First-principles data

Calculations on LaMgGaTe4 in I222 with r2SCAN+rVV10 yield a formation energy from the elements of -1.04 eV per atom. With r2SCAN, we obtain for Li3WO4(OH) in P-1 a calculated density of 5.21 g/cm3, a formation energy with respect to competing phases of 20 meV atom⁻¹ and a cohesive energy of 5.11 eV per atom. Calculations on Li2MgAs2 in C2/m with r2SCAN+rVV10 yield an O2 uptake by weight in the first reaction step of 8.5 %. Calculations on Mo4Co4Si7 in I4/mmm (no spin) with r2SCAN yield a formation energy from the elements of -0.43 eV per atom. Calculations on Sr2GeS4 in Fd-3m with r2SCAN yield a cell volume per atom of 26.2 Å³ per atom. With PBEsol, we obtain for ScTiMn3Ge in P6_3mc a bulk modulus of 190 GPa. With HSE06, we obtain for α-Mg2C3 a theoretical bandgap energy of 2.42 eV. With r2SCAN, we obtain for MgWAg2 in Pmma a calculated density of 10.28 g/cm3, a formation energy with respect to competing phases of 75 meV atom⁻¹, a cohesive energy of 3.90 eV per atom and an electronic density of states at the Fermi level N(E_F) of 0.32 per eV per atom. With r2SCAN, we obtain for SrTa2H6 in Fd-3m a net magnetic moment μ of 0.00 μ_B/atom. With r2SCAN+U, we obtain for Ca2VO4 in Cmce a cell volume per atom of 11.9 Å³ per atom. Calculations on the (001) SrCa2LaNiFeNb2O12 surface in Cc with r2SCAN (remark: may be polar) yield a γ_surf of 1.16 J/m^2. With r2SCAN+rVV10, we obtain for BiMoS3 in P3 a calculated density of 5.87 g/cm3, a formation energy with respect to competing phases of 45 meV atom⁻¹, a cohesive energy of 4.26 eV per atom and an electronic density of states at the Fermi level N(E_F) of 0.11 per eV per atom. With r2SCAN+rVV10, we obtain for Hf6AlP2 in Pnnm a formation energy from the elements of -0.84 eV per atom. Calculations on Y4MnFe3O12 in P2_1/c with r2SCAN yield an altermagnetic (AM) stabilisation energy ΔE = min(E_non-AM) − min(E_AM) of -5.6 meV per magnetic atom. Calculations on YCoB2O6 in Pbcn with r2SCAN+U yield a cell volume per atom of 9.0 Å³ per atom. Calculations on CuF2 in I41/amd with r2SCAN yield a net magnetic moment μ of 0.00 μ_B/atom. With r2SCAN+U+rVV10, we obtain for Sn2VO5 in P-1 a formation energy from the elements of -2.01 eV per atom. Calculations on CuSc2O4 in P21/m with r2SCAN yield a maximum local magnetic moment of 0.64 Bohr magnetons, a saturation magnetization of 0.00 T and an energy of the lowest non-ferromagnetic order relative to the ferromagnetic state of -15 meV per magnetic atom. Calculations on Zn3AlAs3 in P6_3mc with r2SCAN+rVV10 yield a formation energy from the elements of -0.28 eV per atom. With HSE06, we obtain for Na3Si3N5 in P2_1 a theoretical bandgap energy of 4.31 eV. With r2SCAN, we obtain for SrCO3 in P-62m a net magnetic moment μ of 0.00 μ_B/atom. Calculations on NiSe in P4/nmm with r2SCAN with spin-orbit coupling, self-consistent yield a magnetic anisotropy constant K (r²SCAN, self-consistent) of -0.76 MJ/m³ and a magnetocrystalline anisotropy energy per magnetic site in r2SCAN with self-consistent spin-orbit coupling of -0.168 meV. Calculations on Fe2Ti8O19 in Amm2 with r2SCAN+U yield a cell volume per atom of 11.0 Å³ per atom. With r2SCAN+U, we obtain for Co2VO4 in Pmn21 a net magnetic moment μ of 0.57 μ_B/atom. In the lab, Co2VO4 (spinel, Fd-3m) shows a saturation moment per atom of 0.03 μB (4 K).